Calculations on the band of the bend of OH bonded to Si (mixed with the Si-O stretch of OH bonded to Si; motion of the slab's own bonds; 4 modes per cell) at the reacting site before the step O-H* + MoOCl4 → O-MoOCl3* + HCl on α-cristobalite SiO2(101) with a single-silanol density of 4.9 nm⁻² (1.6 nm² supercell) with r2SCAN+rVV10 (remark: such values missed their lab check in r2SCAN+rVV10) yield a harmonic wavenumber (intensity-weighted mean) of 984 cm-1.